{"formula": "clean Cu(111)", "case": "reaction Ru(EtCp)2 → C14H17Ru* + H* (by C-H scission; Ru(EtCp)2 = bis(ethylcyclopentadienyl)ruthenium) at a full inhibitor layer of pivalic acid (bound by tBuCOOH → C5H9O2* + ½ H2; 3.4 per nm²), 1.48 nm² surface unit cell", "xc": "r²SCAN+rVV10", "remark": "an unconfirmed saddle; the inhibitors move aside, over an unknown barrier", "Bader charge of the reacting Cu atom at the transition state [e]": 0.19, "Bader charge of the reacting C atom at the transition state [e]": -0.16, "Bader charge of the reacting H atom at the transition state [e]": -0.14}